Compound, Method, Remark, Thermochemical threshold E_th(0 K) [eV]
electron-impact ion-pair formation from gas-phase AlF(OH)2 yielding AlF(OH)⁺ and OH⁻, PBE0-D3(BJ)//ωB97X-D3(BJ), not checked against measurements, 11.72